| Formula | Symmetry | Method | Bulk N(E_F) [states/(eV atom)] |
|---|---|---|---|
| Pt (platinum) | #225 | PBEsol + non-self-consistent spin-orbit coupling | 1.74 |
| TiSi2 | Cmcm | PBEsol on rescaled r2SCAN geometries | 0.263 |